DFT results

According to r2SCAN, WRu$_2$Be (Fm-3m) has a ⟨q$_{Bader}$⟩(W) of 0.85 e, a ⟨q$_{Bader}$⟩(Ru) of -1.16 e and a ⟨q$_{Bader}$⟩(Be) of 1.47 e.
At the r2SCAN level, SrIn2F6 (C2/c) shows a ⟨q$_{Bader}$⟩(Sr) of 1.73 e, a ⟨q$_{Bader}$⟩(In) of 1.53 e and a ⟨q$_{Bader}$⟩(F) of -0.80 e.